Simulation summary

Crystal	Space group	Method	Remark	net spin moment [μB/atom]	experiment
monoclinic Fe$_{2}$O$_{3}$ (iron(III) oxide)	Cm, No. 8	DFT-r2SCAN	-	0.0	Fe2O3 (maghemite (γ)): saturation moment per atom 0.476 μB (0 K)
rhombohedral Co$_{2}$LiTeO$_{6}$	R3, No. 146	r2SCAN+U	the magnetic order is undecided	0.3	-